Calculated properties

Within DFT (r2SCAN), trigonal AlIO₆Sr (P3̄1c, No. 163) is found to have a mean Bader basin volume V_Bader of Sr of 17.6 Å^3, a mean Bader basin volume V_Bader of Al of 3.2 Å^3, a mean Bader basin volume V_Bader of I of 8.4 Å^3 and a mean Bader basin volume V_Bader of O of 15.0 Å^3. Ca3Mg2Zn9 (Immm) was studied in DFT (r2SCAN), where its reflectance at a wavelength of 450 nm equals 65 %, its reflectance at a wavelength of 550 nm equals 69 %, its reflectance at a wavelength of 633 nm equals 70 % and its reflectance at a wavelength of 650 nm equals 71 %. monoclinic Co₅Zn (C2/m, No. 12) was studied in DFT (r2SCAN), where its average Bader charge of Co equals -0.02 e and its average Bader charge of Zn equals 0.09 e. orthorhombic InLiS₄Te (Imma, No. 74) was studied in DFT (r2SCAN), where its electron effective mass along b equals 0.17 mₑ, its electron mass parallel to the c-axis equals 0.47 mₑ and its m_e*[100] equals 0.51 mₑ. Within DFT (r2SCAN), Zr7In3N2 (Cmmm) is found to have a partial DOS of Zr 4d states at E_F per eV and Zr atom of 0.76, a partial DOS of In 5s states at E_F per eV and In atom of 0.009, a partial DOS of In 5p states at E_F per eV and In atom of 0.14 and a partial DOS of N 2p states at E_F per eV and N atom of 0.070. Within DFT (r2SCAN), Ba2IrPdIn4 (Amm2) is found to have a minimum Ir–In interatomic distance of 2.78 angstrom, a minimum Pd–In interatomic distance of 2.81 angstrom, a minimum Ba–Ir interatomic distance of 3.12 angstrom and a minimum Ba–Pd interatomic distance of 3.15 angstrom. Within DFT (r2SCAN), orthorhombic AcClO₃Se (Pnma, No. 62) is found to have an average Bader charge of Ac of 2.39 e, an average Bader charge of Se of 2.10 e, an average Bader charge of Cl of -0.80 e and an average Bader charge of O of -1.23 e. orthorhombic BiCrO₄ (Cmcm, No. 63) was studied in hybrid DFT (HSE06), where its max abs(m) in Cr atomic spheres equals 0.78 μ_B. Within r2SCAN+rVV10, C9H16N2O3 (P-1) is found to have an energy above the convex hull of 112 meV/atom, an atomization energy per atom of 4.52 eV atom⁻¹ and a density of 1.39 g/cm³. Within DFT (r2SCAN), monoclinic BaBi₂Mo₄O₁₆ (C2/c, No. 15) is found to have a C46 of 1.9 GPa. tetragonal As₄Nb₅Pd₄ (I4/m, No. 87) was studied in DFT (r2SCAN), where its unscreened Drude plasma frequency ħω_p equals 2.42 eV, its smallest principal Drude plasma energy ħω_p equals 2.31 eV, its lowest plasmon excitation energy equals 21.16 eV, its opaque-surface solar absorptance α_sol equals 44 %, its light transmittance τ_v of a 10 nm layer equals 22 % and its energy width ΔE of the hyperbolic window equals 0.00 eV. monoclinic Bi₂NSbSr₆ (P2₁/c, No. 14) was studied in r2SCAN+rVV10 shifted to the HSE06 gap, where its refractive index n for 589 nm light polarised normal to (001) equals 3.86, its RI at 589 nm (along b) equals 3.90 and its a-axis refractive index at 589 nm equals 4.00.